DFT results

1. (100) face of bare copper, ordered monolayer of the thiol C12H26S (R-SH → RS* + ½ H2, R = dodecyl), packing density 4.51 molecules/nm², 2 per supercell: r²SCAN+rVV10 on rev-vdW-DF2 geometries (remark: not checked against measurements) bare-surface work function Φ$_{0}$ 4.65 eV